Computed values

With PBEsol, we obtain for ordered Si0.5Ge0.5 (Pmma, #51) a bulk modulus of 82 GPa.
Calculations on TiSiC2 (R3m, #160) (fixed HfSiC2 cell) with PBEsol yield a calculated electronic band gap of 1.19 eV.
Calculations on TaWSi2 (R-3m) with PET-OMAD-S (machine-learned potential) (remark: doubtful: it relaxed to a cell whose proportions differ from the given one's by over 8%) yield an elastic constant C11 of 227.3 GPa, an elastic constant C12 of 182.9 GPa, an elastic constant C13 of 156.2 GPa, an elastic constant C33 of 173.6 GPa and an elastic constant C44 of 103.6 GPa.
Calculations on InGaAl4N6 (Cm, #8) with PBE yield a calculated electronic band gap of 2.13 eV.